First-principles data

H-passivated Si(100)-2×1 surface made up of H–Si–Si–H dimers, band of the antisymmetric Si-C stretch of CH3 bonded to Si (mixed with the rock of CH3 bonded to Si; 2 modes per cell) at the reacting site after the step Si-H* + SiMe3(NMe2) → Si-SiMe3* + HNMe2, cell covering 1.2 square nanometres by r2SCAN+rVV10 (remark: the product may have lower forms) → harmonic band position averaged over modes with intensities as weights 690 1/cm, harmonic vibrational frequency upon H-to-D isotopic substitution 544 1/cm
layered hexagonal (held flat) AlN with Sr on 12.5% of the cation sites and Zr on 12.5% of the cation sites, stress-free, one quasi-random Al36Sr6Zr6N48 cell by DFT-PBEsol (remark: not checked against measurements) → ΔE relative to wurtzite 163.6 meV per formula unit
BN, N recoil, hexagonal BN structure, atom with 3 B neighbours, 192 atoms at 0 K, lattice from r2SCAN+rVV10, recoil direction [0.76 -1 0.24 -0.22] (24° from a bond), passing 0.6 Å from the B atom 1.3 Å along the path by r2SCAN molecular dynamics → max. KE of any other atom (E_PKA = 11.9 eV) 3.7 eV, max. KE of any other atom (E_PKA = 17.2 eV) 5.6 eV, max. KE of any other atom (E_PKA = 20.6 eV) 6.9 eV, max. KE of any other atom (E_PKA = 24.8 eV) 8.3 eV, max. KE of any other atom (E_PKA = 29.7 eV) 10.1 eV, max. KE of any other atom (E_PKA = 32.6 eV) 11.0 eV
Ge(100)-(2×1), with one OH and one H on each dimer, and every OH on the same side of the row, reaction O-H* + Ti(NMe2)4 → O-Ti(NMe2)3* + HNMe2 (first ligand exchange), 1.28 nm² cell by rev-vdW-DF2//r2SCAN+rVV10 (remark: r2SCAN+rVV10 missed its lab check on barriers; a lower path may exist) → activation energy from the adsorbed state 0.06 eV, apparent activation energy (TS relative to the separated reactants) -0.84 eV, reverse barrier from the adsorbed products 0.52 eV, energetic span δE, max(E_j − E_i) with state j after state i, desorption included 0.07 eV
Nb(CH3)3Cl2/Si-terminated NbSi2(10-12) with an Nb precoverage of 16.9 nm⁻², 1.53 nm² of surface per periodic cell by rev-vdW-DF2 (remark: this method missed its lab check on clean surfaces; the surface itself rearranges; the layer rearranges into a lower form than its reference; an adsorbed state may be short-lived; it may split as it lands; the layer is metastable) → chemisorption or physisorption energy (negative if bound) -4.94 eV, change in adsorbate binding energy from the clean surface (positive = weakened, negative = strengthened) -3.22 eV
zincblende GaAs, Ga-Si pair (Ga_{As}–Si_{As}), charge +1, spin 1, about Cs symmetry, nucleus: As with 4 Ga at 2.43 to 2.47 Å, 4.11 Å from the atom with the most spin, mean of 2 alike by DFT-HSE06 (remark: the ground state is unsure; the isotropic part lacks core polarization; in a test radical the isotropic part was over 25% off the all-electron value) → ⁷⁵As hyperfine principal component A_1 (ordered by increasing magnitude) 0.20 MHz, intermediate-magnitude principal value of the ⁷⁵As hyperfine tensor -0.86 MHz, principal HFCC A(⁷⁵As), greatest in magnitude 29.1 MHz
cubic ZnTe, Pb dopant on a Zn site by DD-RSH-CAM → ZPL position for electron capture by a center of charge +1 1.95 eV, relaxation energy for electron capture in charge state +1 0.28 eV, mean phonon energy E_ph for capture of an electron by the +1 charge state 15 meV, classical barrier for nonradiative electron capture in the +1 charge state 2.54 eV, photoluminescence peak energy for radiative recombination of a conduction-band electron with the defect in charge state +1 1.68 eV, PL FWHM (300 K, electron capture, initial charge +1) 0.29 eV
InGaZnO4 quenched into the amorphous state at 3 K ps⁻¹, Zn atom (bonded to 4 O; to 5 O without the defect; 2.31 Å from the defect) at an O vacancy holding one H (charge +1; as H on metal; the missing O was bonded to 2 In and 2 Zn; nearest metals Zn at 1.9 Å, In at 2.0 Å, Zn at 2.3 Å, In at 2.4 Å and Ga at 3.4 Å) by HSE06 on r2SCAN geometries (remark: such values missed their lab check; a learned potential made the glass) → zinc-67 quadrupolar coupling C_Q 26.7 MHz
O penetration into IrAl(110) (Al/Ir termination), 5.9 O/nm² adlayer (3/cell), weakest-bound atom, subsurface ≤ 2.15 Å deep → 2.15–4.3 Å deep, most stable site of each range, rest on the surface by RPBE on rescaled rev-vdW-DF2 geometries (remark: not checked against measurements; metastable, as a structure with another adatom moved lies lower; the saddle leads to a state with another adatom moved; not the effective barrier, as the route passes a lower minimum that would trap the atom) → energy of the saddle point relative to the starting site, without zero-point energy 1.66 eV
amorphous indium gallium zinc oxide with an atomic ratio of In:Ga:Zn = 2:1:3, 15 O atoms (those within 4 Å of the defect) at an O vacancy holding two H (charge 0; as two H on metals; the missing O was bonded to 2 In and 2 Zn; nearest metals In at 2.2 Å, In at 2.2 Å, Zn at 2.4 Å, Zn at 3.1 Å and Zn at 3.1 Å) by DFT-r2SCAN (remark: not checked against measurements; a learned potential made the glass) → initial-state ⟨E_B(defect) − E_B(no defect)⟩ for the O 1s level of the same atoms -0.10 eV
bare AlN(10-10), band of the antisymmetric Al-N stretch of N bonded to three Al and Si (mixed with the Si-C stretch of CH3 bonded to Al and Si; the lower in wavenumber of 2 such; one mode per cell) at the reacting site after the step SiMe3(NMe2) → SiMe3* + NMe2*, 0.9 nm² cell by rev-vdW-DF2 (remark: the product may have lower forms) → mean internuclear distance r of the bonds taking part in the stretch 1.957 Å
the gas-phase protolysis TaBr5 + CH3CH(CH3)OH → Ta(CH3CH(CH3)O)Br4 + HBr by transition-state theory with Eckart tunneling on PBE0-D3(BJ)//ωB97X-D3(BJ) (remark: the same calculation in ωB97M-V missed its lab check on rates; overstated, as the saddle lies below the reactants) → log10 rate constant (cm3 molecule-1 s-1, 100 °C, high-P limit) -13.3, log10 rate constant (cm3 molecule-1 s-1, 200 °C, high-P limit) -13.8, log10 rate constant (cm3 molecule-1 s-1, 300 °C, high-P limit) -14.0, log10 rate constant (cm3 molecule-1 s-1, 400 °C, high-P limit) -14.2